the DyNiSn(201) surface (Pnma, no. 62) (spin-paired calculation) was studied in r2SCAN meta-GGA, where its work function equals 3.6 eV.

Within r2SCAN meta-GGA, the Ti$_{2}$NbSi(021) surface (Cmcm, no. 63) is found to have a work function of 4.0 eV.

Within r2SCAN+rVV10, the NiAgSn$_{2}$(01-11) surface (P-3m1, no. 164) (spin-paired calculation) is found to have a work function of 4.4 eV.

Within r2SCAN+rVV10, the ZrTa$_{2}$C$_{2}$(103) surface (Immm, no. 71) is found to have a work function of 4.0 eV.

Within r2SCAN meta-GGA, the (001) surface of ZrTaC (C2/m) is found to have a work function of 3.9 eV.

Within r2SCAN meta-GGA, the Ni$_{3}$Ir$_{2}$(011) surface (C2/m, no. 12) is found to have a work function of 4.9 eV.

Within r2SCAN meta-GGA, the ScHf$_{5}$N$_{4}$(11-2) surface (C2/m, no. 12) is found to have a work function of 3.2 eV.

Within r2SCAN meta-GGA, the TaZn$_{2}$Ga(110) surface (P4/mmm, no. 123) is found to have a work function of 4.2 eV.

the ScCoSi(201) surface (Pnma, no. 62) was studied in r2SCAN meta-GGA, where its work function equals 3.8 eV.

the TaPtTe$_{5}$(010) surface (Cmcm, no. 63) was studied in r2SCAN+rVV10, where its work function equals 4.9 eV.

the orthorhombic CaNbO$_{3}$(121) surface was studied in r2SCAN meta-GGA, where its work function equals 3.0 eV.

the Pd$_{3}$Tl$_{2}$S$_{2}$(0001) surface (R-3m, no. 166) was studied in r2SCAN meta-GGA, where its work function equals 4.6 eV.

The (210) surface of V5Si4 (P41212) was studied in DFT (PBEsol), where its work function equals 4.5 eV.

the LiIr$_{4}$Al$_{3}$(114) surface (I4/mmm, no. 139) was studied in r2SCAN meta-GGA, where its work function equals 4.8 eV.

The (01-18) surface of Ti3WC4 (R-3m) was studied in r2SCAN meta-GGA, where its work function equals 4.0 eV.

Within r2SCAN meta-GGA, the Hf$_{3}$Cu$_{4}$Ga$_{4}$(010) surface (Immm, no. 71) is found to have a work function of 4.5 eV.

the ZnGa(021) surface (Cmcm, no. 63) was studied in r2SCAN meta-GGA, where its work function equals 4.2 eV.

Within r2SCAN+rVV10, the Y$_{2}$Cu$_{2}$Ag(111) surface (Cmmm, no. 65) is found to have a work function of 3.6 eV.

the Cu$_{3}$Sn$_{4}$(001) surface (C2/m, no. 12) was studied in r2SCAN meta-GGA, where its work function equals 4.4 eV.

Within r2SCAN meta-GGA, the LaRu$_{2}$Si$_{2}$N(112) surface (I4/mmm, no. 139) is found to have a work function of 4.0 eV.

the Ti$_{3}$MoRe$_{2}$(041) surface (Cmmm, no. 65) was studied in r2SCAN meta-GGA, where its work function equals 4.0 eV.

the Mg$_{2}$AgIn(102) surface (P4/mmm, no. 123) was studied in r2SCAN meta-GGA, where its work function equals 4.0 eV.

the Sc$_{5}$N$_{4}$(0001) surface (R-3m, no. 166) was studied in r2SCAN meta-GGA, where its work function equals 4.8 eV.

Within r2SCAN meta-GGA, the CaLaGe$_{3}$(010) surface (Cmcm, no. 63) is found to have a work function of 2.3 eV.

The (001) surface of Ba2AgScO4 (P4/mmm) was studied in r2SCAN meta-GGA, where its work function equals 3.8 eV.

Within r2SCAN meta-GGA, the (001) surface of TbAg8Al4 (I4/mmm) is found to have a work function of 4.0 eV.

Within r2SCAN meta-GGA, the Ti$_{3}$PtC(10-14) surface (R-3c, no. 167) is found to have a work function of 2.8 eV.

The (011) surface of ZrNiH3 (Cmcm) (no spin) was studied in r2SCAN meta-GGA, where its work function equals 4.1 eV.

The (0001) surface of Sn2Te3 (R-3m) was studied in r2SCAN meta-GGA, where its work function equals 4.9 eV.

the V$_{3}$Ru$_{4}$Si(0001) surface (R-3m, no. 166) was studied in r2SCAN meta-GGA, where its work function equals 4.9 eV.

the W$_{5}$Pt$_{3}$(311) surface (Cmmm, no. 65) was studied in r2SCAN meta-GGA, where its work function equals 4.6 eV.

the RePt$_{8}$(110) surface (I4/mmm, no. 139) was studied in r2SCAN meta-GGA, where its work function equals 5.6 eV.